Simulation summary

With r²SCAN+rVV10, we obtain for Al3 C3 La1 [No. 194] a magnetic moment of 0.00 Bohr magnetons per atom.
Calculations on Hg1 O3 Ti1 [No. 14] with DFT-HSE06 yield a computed band-gap energy of 3.98 eV.
Calculations on Cu1 K1 Rb1 Se4 V1 [No. 15] with r²SCAN+rVV10 yield a heat of formation of -1.05 eV per atom.
With DFT-r2SCAN, we obtain for C8 Nb3 Sc6 [No. 2] a ρ of 4.87 g/cm^3, a decomposition energy (negative if stable) of -5 meV/atom, an E_coh of 6.86 eV per atom and a Fermi-level density of states of 0.15 per eV per atom.